With PET-OMat-S (machine-learned potential), we obtain for Ge substituting for Sn in SnF2 (P41212) (1 in 8) a substitution energy of 0.54 eV. With SCAN, we obtain for SrBaRhO4 (I4mm) a density of states within about 0.4 eV of the Fermi level of 0.375 states/eV per atom.